Crystal, Space group, Theory, Remark, Result
intermetallic LaCo₃Ni₂, P6/mmm, DFT-r2SCAN, -, Ni 3d orbital occupancy per atom 8.8; DOS-weighted average of E − E_F over occupied Ni 3d states -1.79 eV
intermetallic Y₃Ni₄Cu₂, C2/m, DFT-r2SCAN, -, maximum ρλ over the transport axes 29.1 ×10⁻¹⁶ Ω m²
K₂BaPb₃O₈ (potassium barium lead oxide), R3m, DFT-HSE06, -, theoretical electronic band gap 2.22 eV
intermetallic Gd₅Sn₃, P6₃/mcm, DFT-r2SCAN, -, shear elastic modulus 37.8 GPa; modulus of elasticity in tension 93.8 GPa; ν 0.24; mass per unit volume 7.98 g/cc; inverse volume compressibility 59.2 GPa; elastic anisotropy (universal index) 0.06
In2O(AsO4), P-1, DFT-r2SCAN, -, d_NN(As–O) 1.68 angstrom; d_NN(In–O) 2.13 angstrom
Mn₂Ti₃Sb(PO₄)₆, R3, r2SCAN+U, -, mean Bader charge on manganese atoms 1.63 e; mean Bader charge on titanium atoms 2.39 e; mean Bader charge on antimony atoms 2.15 e; mean Bader charge on phosphorus atoms 3.90 e; mean Bader charge on oxygen atoms -1.50 e
Ti3Ni2Zn3, P-62m, DFT-r2SCAN, -, mean atomic volume 14.3 A^3/atom
CuMnP₂S₆, C2, r2SCAN+rVV10, -, C44 7.7 GPa; C55 7.6 GPa; C66 26.4 GPa; C15 3.0 GPa; C25 -1.4 GPa; C35 0.1 GPa
PbPdBr₆ (lead palladium bromide), C2/c, r2SCAN+rVV10 shifted to the HSE06 gap, -, "n (λ = 589 nm, E at 12° to a) 3.90; refractive index at 589 nm at 14° to the c axis 3.71; refractive index n_b at 589 nm 4.30"
intermetallic SrPd₂Sn, Pnma, DFT-r2SCAN, -, d_NN(Pd–Sn) 2.69 angstrom; d_NN(Sr–Pd) 3.10 angstrom
HfTi₂NiPd₃As₄, Pm, DFT-r2SCAN, -, ⟨V_Bader⟩(Hf) 13.4 Å3; ⟨V_Bader⟩(Ti) 10.6 Å3; ⟨V_Bader⟩(Ni) 13.1 Å3; ⟨V_Bader⟩(Pd) 17.9 Å3; ⟨V_Bader⟩(As) 20.2 Å3
C₇H₄Ag₂O₆S, C2/c, r2SCAN+rVV10, -, theoretical electronic band gap 2.91 eV
intermetallic Ni₂PdBi₄, C2/m, DFT-r2SCAN, -, 3d-projected local density of states at the Fermi level per eV per nickel atom 0.40; 4d-projected local density of states at the Fermi level per eV per palladium atom 0.27; 6s-projected local density of states at the Fermi level per eV per bismuth atom 0.039; 6p-projected local density of states at the Fermi level per eV per bismuth atom 0.42
C₅H₁₆CrN₂O₄, P1̄, r2SCAN+rVV10 shifted to the HSE06 gap, -, direct optical absorption onset E_onset at 1 μm⁻¹ 4.73 eV; theoretical absorption edge offset above E_g 0.04 eV; direct optical absorption onset E_onset at 10 μm⁻¹ 4.74 eV; direct absorption coefficient at 589 nm 0.00 per μm; ideal solar cell efficiency for a 0.5 μm thick absorber with direct absorption only 0.0 %
HfAu2Zn, Fm-3m, DFT-r2SCAN, -, mean Bader charge on hafnium atoms 1.87 e; mean Bader charge on gold atoms -1.13 e; mean Bader charge on zinc atoms 0.39 e
Ti5Ir4Cu, P4/mmm, DFT-r2SCAN, -, ε_2^inter(0.5 eV) 77; ε_2^inter(0.75 eV) 47; ε_2^inter(1 eV) 28; ε_2^inter(1.25 eV) 24; ε_2^inter(1.5 eV) 15; ε_2^inter(2 eV) 12
Hf2Al3C4, P63/mmc, DFT-r2SCAN, -, volume-normalised absorption cross-section of a small spherical particle in water over 400–700 nm 12 μm²/μm³; volume-normalised absorption cross-section of a small spherical particle in water over 700–1350 nm 13 μm²/μm³
L12 ScPd₃, -, DFT-r2SCAN, "metallic, and in good metals electrons carry most of the heat", κ_el at room temperature from the Wiedemann–Franz relation 66 W m⁻¹ K⁻¹; bulk modulus divided by modulus of rigidity 2.76; longitudinal wave velocity 4.95 km/s; transverse elastic wave velocity v_t 2.45 km/s; average sound speed v_avg 2.75 km/s; Debye temperature θ_D 327 K; theoretical minimum κ_L 0.87 W m⁻¹ K⁻¹
MgMn2(PO4)2, C2/c, r2SCAN+U, -, Mn 3d orbital occupancy per atom 5.2; mean energy of the filled manganese 3d states measured from the valence band edge -2.47 eV; P 3p orbital occupancy per atom 1.0; mean energy of the filled phosphorus 3p states measured from the valence band edge -6.43 eV; O 2p orbital occupancy per atom 5.1; mean energy of the filled oxygen 2p states measured from the valence band edge -4.19 eV
intermetallic MnIr₂Pt, P4/mmm, DFT-r2SCAN, -, plasma frequency 4.80 eV; √⟨v_F²⟩ 4.30 ×10⁵ m/s; resistivity–mean free path product (ρλ) 10.3 ×10⁻¹⁶ Ω m²; plasma frequency along the direction where it is lowest 4.75 eV; Drude plasma energy (maximum over directions) 4.91 eV; ρλ along the most favorable axis 9.91 ×10⁻¹⁶ Ω m²
La3NiCu3, Imm2, DFT-r2SCAN, -, ε_2^inter(3 eV) 9.9; ε_2^inter(5 eV) 5.2
MgRu2Ge2, P4/mbm, DFT-r2SCAN, -, reflectance at 450 nm 39 %; reflectance at 550 nm 48 %; reflectance at 633 nm 47 %; reflectance at 650 nm 47 %
TiSbS₃, Pnma, r2SCAN+rVV10, -, plasma frequency 0.72 eV; √⟨v_F²⟩ 1.43 ×10⁵ m/s; resistivity–mean free path product (ρλ) 151 ×10⁻¹⁶ Ω m²; plasma frequency along the direction where it is lowest 0.45 eV; Drude plasma energy (maximum over directions) 1.04 eV; ρλ along the most favorable axis 83.6 ×10⁻¹⁶ Ω m²
Li₂SrMnCl₆ (lithium strontium manganese chloride), R3, r2SCAN+U, -, ⟨V_Bader⟩(Li) 3.8 Å3; ⟨V_Bader⟩(Sr) 18.9 Å3; ⟨V_Bader⟩(Mn) 11.8 Å3; ⟨V_Bader⟩(Cl) 31.8 Å3
C₆H₇IO₃, P2₁, r2SCAN+rVV10 shifted to the HSE06 gap, -, refractive index n_b at 589 nm 1.67; RI at 589 nm (almost normal to the bc plane) 1.75; refractive index at 589 nm at 7° to the c axis 2.19
K₃TaPo₄, I4̄3m, r2SCAN+rVV10, -, mean Bader charge on potassium atoms 0.79 e; mean Bader charge on tantalum atoms 1.29 e; mean Bader charge on polonium atoms -0.92 e
NbW, Fd-3m, DFT-r2SCAN, -, mean Bader charge on niobium atoms 0.56 e; mean Bader charge on tungsten atoms -0.56 e
intermetallic SrLaAu₄, Immm, DFT-r2SCAN, -, "unscreened intraband plasma energy 4.38 eV; minimum principal-axis bare plasma energy ħω_p,min 3.71 eV; lowest plasmon energy ħω_pl 8.54 eV; plasmonic FOM (−Re ε/Im ε) at 633 nm 0.46; solar absorptivity of the opaque material 42 %; luminous transmittance of a 10 nm thick film 43 %"
α-sodium aluminate, -, DFT-r2SCAN, -, principal EFG component V_zz at the Na site -1.83 ×10²¹ V/m²; EFG asymmetry (Na) 0.00; absolute value of eQV_zz/h at the sodium nucleus 4.61 MHz; highest ν_NQR(Na) 2.30 MHz; principal EFG component V_zz at the Al site 0.81 ×10²¹ V/m²; EFG asymmetry (Al) 0.00
TaNb12In3, Pmmm, DFT-r2SCAN, -, ⟨V_Bader⟩(Ta) 19.9 Å3; ⟨V_Bader⟩(Nb) 17.9 Å3; ⟨V_Bader⟩(In) 21.1 Å3
Cs₂CaPu₃O₁₂ (cesium calcium plutonium oxide), P1̄, DFT-r2SCAN, -, d_NN(Pu–O) 1.84 angstrom; d_NN(Ca–O) 2.32 angstrom; d_NN(Cs–O) 3.33 angstrom
intermetallic Ba₃Au₄In₇, C2/m, DFT-r2SCAN, -, mean Bader charge on barium atoms 1.25 e; mean Bader charge on gold atoms -1.12 e; mean Bader charge on indium atoms 0.10 e